| crystal | space group | method | result |
|---|---|---|---|
| Al22 Gd1 O34 | P-1 | DFT-r2SCAN | nearest neighbours (Al–O) 1.72 Å; nearest neighbours (Gd–O) 2.38 Å |
| Au1 La3 O6 | P2/m | DFT-r2SCAN | nearest neighbours (Au–O) 2.01 Å; nearest neighbours (La–O) 2.33 Å |
| O11 Se2 Ta2 | R-3m | r²SCAN+rVV10 | nearest neighbours (Se–O) 1.59 Å; nearest neighbours (Ta–O) 1.89 Å |
| Co1 S1 Sn1 | Pmn2₁ | DFT-r2SCAN | nearest neighbours (Co–S) 2.20 Å; nearest neighbours (Co–Sn) 2.52 Å |
| SrY2Se4 | Pnma | r²SCAN+rVV10 | nearest neighbours (Y–Se) 2.80 Å; nearest neighbours (Sr–Se) 3.19 Å |
| O6 Pb2 Ti1 Zr1 | P4mm | DFT-r2SCAN | nearest neighbours (Ti–O) 1.74 Å; nearest neighbours (Zr–O) 1.97 Å; nearest neighbours (Pb–O) 2.51 Å |
| In3AsS3 | Cm | r²SCAN+rVV10 | nearest neighbours (In–S) 2.40 Å; nearest neighbours (In–As) 2.58 Å |
| As1 Bi1 Se1 | Pnma | r²SCAN+rVV10 | nearest neighbours (As–As) 2.52 Å; nearest neighbours (Bi–Se) 2.77 Å |
| CdP4 | P21/c | DFT-r2SCAN | nearest neighbours (P–P) 2.18 Å; nearest neighbours (Cd–P) 2.65 Å |
| O8 Pt3 Sr2 | R-3m | DFT-r2SCAN | nearest neighbours (Pt–O) 2.03 Å; nearest neighbours (Sr–O) 2.40 Å |
| Ba1 Cu2 F8 | C2 | DFT-r2SCAN | nearest neighbours (Cu–F) 1.76 Å; nearest neighbours (Ba–F) 2.69 Å |
| Ruddlesden–Popper BaLa₂In₂O₇ | - | DFT-r2SCAN | nearest neighbours (In–O) 2.12 Å; nearest neighbours (La–O) 2.31 Å; nearest neighbours (Ba–O) 2.76 Å |